Computed values

When a (11-20) slab of CrScAs2 (R-3m, rhombohedral) (3.8 Å film) is calculated with LDA (remark: doubtful: it includes the strain energy of another functional's geometry), the surface energy is 1.4 J/m2.